Rb$_2$Y$_2$HfS$_6$ (rubidium yttrium hafnium sulfide) in C2/m, no. 12 by r2SCAN+rVV10 => cohesive energy including spin-orbit coupling 5.27 eV/atom
Rb$_3$HfS$_3$ (rubidium hafnium sulfide) in C2/m, no. 12 by r2SCAN+rVV10 => cohesive energy including spin-orbit coupling 4.07 eV/atom
Li$_2$CuTaS$_4$ (lithium copper tantalum sulfide) in Pmn2$_1$, no. 31 by r²SCAN => cohesive energy including spin-orbit coupling 4.41 eV/atom
Ta$_2$NbO$_6$ (tantalum niobium oxide) in P4$_2$/mnm, no. 136 by r²SCAN => cohesive energy including spin-orbit coupling 7.10 eV/atom